DFT results

Within r²SCAN with HSE06 band edges, P on Si's site in Ca2SiB2O7 (P-421m) (in the growth that favours it most) is found to have a formation energy for EF in the middle of the band gap of 1.10 eV.
S vacancy in beta-GeS2 (P21/c) (site 4e at 0.33 0.03 0.8, in the growth that favours it most) was studied in r²SCAN+rVV10 with HSE06 band edges, where its formation energy for EF in the middle of the band gap equals 0.91 eV.
In on Cd's site in CdIn2GeAs4 (I-42m) (in the growth that favours it most) was studied in r²SCAN+rVV10 with HSE06 band edges, where its formation energy for EF in the middle of the band gap equals -0.01 eV.
Vanadium on the cadmium site in cadmium beryllium oxide (Cd2BeO3) (Cmc2_1) (optimal growth conditions for forming the defect) was studied in r²SCAN with HSE06 band edges (remark: further charges may be stable), where its formation energy for EF in the middle of the band gap equals -1.97 eV.